* Mo(110)/amorphous Al2O3/Mo(110) stack, Al atom (bonded to 5 O at 1.80 to 1.99 Å; 5.0 Å into the amorphous Al2O3 from the electrode's outer plane) in a stack: PBEsol ΔSCF on r²SCAN geometries (remark: atoms' shifts narrowly missed their lab check; one small model of the interface; the stack has a lower, rebuilt form; the oxide's binding energies are probably too high) Al 2p core-electron binding energy (CEBE) from the Fermi level, with one-line calibration to experiment 75.36 eV
* TaN(001)/a-Al2O3/TaN(001) stack, Al atom (bonded to 4 O at 1.78 to 1.90 Å and 1 N at 1.95 Å; 2.4 Å into the amorphous Al2O3 from the electrode's outer plane) in a stack: PBEsol ΔSCF on r²SCAN geometries (remark: atoms' shifts narrowly missed their lab check; one small model of the interface; the stack has a lower, rebuilt form; the oxide's binding energies are probably too high) Al 2p core-electron binding energy (CEBE) from the Fermi level, with one-line calibration to experiment 75.79 eV